Calculations on oxygen vacancy in low-density amorphous InGaZnO4 (5.24 g/cm³) (sample #7, 168 atoms) with DD-PBE0 + transition-state theory with r2SCAN prefactors (remark: a learned potential made the glass; not checked against measurements; corrected for the glass's own relaxation; a lower path may be missing) yield a base-10 logarithm of the defect diffusivity in cm²/s at 100 °C, Fermi energy at the conduction band edge, with trapping at charge 0 of -37.0, a base-10 logarithm of the defect diffusivity in cm²/s at 200 °C, Fermi energy at the conduction band edge, with trapping at charge 0 of -29.3, a base-10 logarithm of the defect diffusivity in cm²/s at 300 °C, Fermi energy at the conduction band edge, with trapping at charge 0 of -24.2 and a base-10 logarithm of the defect diffusivity in cm²/s at 400 °C, Fermi energy at the conduction band edge, with trapping at charge 0 of -20.6.
Calculations on CH2CCHCCH* → CH2CCH* + CHC* on Mo(111) with harmonic transition-state theory on RPBE//rev-vdW-DF2 yield a log10(kf/s⁻¹) at 200 °C of 7.3, a log10(kf/s⁻¹) at 300 °C of 8.4, a log10(kf/s⁻¹) at 400 °C of 9.1, a log10 of the reverse rate coefficient in s⁻¹ per surface site at 300 °C, for unit coverages of the reacting species of -0.2 and a log10 of the reactive sticking coefficient at 300 °C of 0.0.
With r2SCAN meta-GGA, we obtain for the 13 non-hydroxyl O atoms (those within 4 Å of the defect) at interstitial H (charge -1; as a hydroxyl; nearest metals In at 2.3 Å, Zn at 2.5 Å, In at 2.6 Å, Zn at 2.8 Å and In at 2.9 Å) in amorphous In-Ga-Zn oxide (In:Ga:Zn = 4:2:3) (remark: not checked against measurements; a learned potential made the glass; metals trap two of the electrons, and in HSE06 such forms are almost never as stable as charge +1; includes a lasting rearrangement of the glass; without the cell's charged background, about 0.2 eV higher per unit of positive charge) a mean initial-state O 1s core-level shift (CLS) in binding energy vs. the same atoms without the defect of 0.07 eV.
Calculations on the reaction CH3C(CH2)C(CH3)CHO* + O* → CH3C(CH)C(CH3)CHO* + OH* on Ru(10-15) with optB88-vdW//rev-vdW-DF2 (remark: the same calculation in rev-vdW-DF2 missed its lab check) yield an ETS − EIS, with the reactants adsorbed separately as the initial state of 2.03 eV.
With HSE06 on r2SCAN geometries, we obtain for an O atom (bonded to 4 In; 3.64 Å from the defect) at an O vacancy holding two H (charge +2; as one H on metal and a hydroxyl; the missing O was bonded to 1 In and 2 Ga; nearest metals Ga at 1.7 Å, Ga at 2.2 Å, In at 2.4 Å, In at 3.2 Å and Ga at 3.4 Å) in a-In-Ga-O (cation ratio In:Ga = 3:1) (remark: such values missed their lab check; a learned potential made the glass; includes a lasting rearrangement of the glass) a ¹⁷O QCC (C_Q) of 3.33 MHz.
With HSE06 on r2SCAN geometries, we obtain for a Zn atom (bonded to 4 O; 3.95 Å from the defect) at interstitial H (charge -1; as H on metal; nearest metals Ga at 1.6 Å, Zn at 2.1 Å, Zn at 3.0 Å, In at 3.2 Å and Zn at 3.3 Å) in In-Ga-Zn oxide (amorphous, 1:1:2 metal atomic ratio) (remark: such values missed their lab check; a learned potential made the glass; usually not the lowest form at this charge; includes a lasting rearrangement of the glass) a zinc-67 quadrupolar coupling C_Q of -24.5 MHz.
Calculations on a Sn_Hf-C_O pair in monoclinic HfO2 (P21/c) (charge +2, at a 3-fold site of O, C1 symmetry, local vibrational mode: the 3rd highest of 3) with r2SCAN meta-GGA (remark: its lab check passed, but had no case like this) yield a ¹²C→¹³C isotope shift of the harmonic frequency for the defect's C atom of -20.5 cm-1 and a Δω_harm (¹⁶O → ¹⁸O at an O site 1.44 Å from the defect C) of -8.8 cm-1.
With r2SCAN+rVV10, we obtain for a free-standing (100) film of 6 cation layers cut from θ (C2/m) Al2O3 (indexed on a 11.8 × 2.9 × 5.6 Å cell, 2×1 cell, with 1 × (O replaced by 2 F) on each face per 33 Å² cell) (remark: not checked against measurements) a surface energy σ (mean of both faces, relative to the crystal and free HF and H2O at 0 K) of 0.61 J m-2, an energy relative to the bulk α (corundum, R-3c) phase and free HF and H2O at 0 K of 180.8 meV per cation, an energy of the crystal that it was cut from relative to the bulk α (corundum, R-3c) phase of 76.9 meV per cation, a total-energy change per oxygen atom of the bare film replaced by 2 F, with uptake of HF and release of H2O (exothermic if negative) of -0.783 eV, an abs(E_vac(top face) − E_vac(bottom face)) of 0.00 eV and an ionisation energy change ΔIE from the bare film (bulk band-edge reference, two-face average) of 2.38 eV.
Calculations on the inclusion of four hexagonally stacked layers on (111) in AlAs (F-43m) (both faces together) with HSE06 on r2SCAN geometries yield a change in electron potential energy across the fault in the direction of the cation face of 0.104 eV.
Calculations on the reaction Hf(N(CH3)2)(NH3)* → Hf(HN(CH3)2)(NH2)* on Hf/N-terminated HfN(100) with optB88-vdW//rev-vdW-DF2 (remark: the same calculation in rev-vdW-DF2 missed its lab check; the program warned about an electronic state; further bonds break past the saddle) yield an ETS − EIS, with the adsorbed reactant as initial state of 1.08 eV.
With r2SCAN-D4//ωB97X-D3(BJ), we obtain for the gas-phase dissociation CoCl2(NHMe2) → CoCl(NHMe2) + Cl (remark: not checked against measurements) a bond dissociation energy D_0 of 3.77 eV.
With transition-state theory on optB88-vdW//r2SCAN+rVV10, we obtain for the reaction Ru(tmm)(CO)3 → Ru(tmm)(CO)2* + CO (Ru(tmm)(CO)3 = tricarbonyl(trimethylenemethane)ruthenium) at a full inhibitor layer of butylphosphonic acid (bound by BuPO3H2 + OH* → PC4H10O3* + H2O; 4.5 per nm²) on hydroxylated monoclinic ZrO2(-111) with 4.5 bridging OH nm⁻² (1.33 nm² periodic slab, gas held at 10 Pa) (remark: not checked against measurements; a surface atom is drawn up, over an unknown barrier; from a constrained structure, not a true saddle; the reference layer relaxed to a lower form; with estimated vibrations) a log10(k/s⁻¹) from the adsorbed state at 250 °C of -72.3.